Ru2I5Cl (space group Amm2) was studied in r2SCAN+rVV10, where its Ru 4d projected DOS at the Fermi level (states/eV per Ru atom) equals 0.27, its I 5p projected DOS at the Fermi level (states/eV per I atom) equals 0.092 and its Cl 3p projected DOS at the Fermi level (states/eV per Cl atom) equals 0.043.

tetragonal Y₃Rh₅Ga₂ (space group P4/mbm, tetragonal) was studied in r2SCAN, where its reflectivity for light of wavelength 450 nm equals 38 %, its reflectivity for light of wavelength 550 nm equals 55 %, its reflectivity for light of wavelength 633 nm equals 59 % and its reflectivity for light of wavelength 650 nm equals 59 %.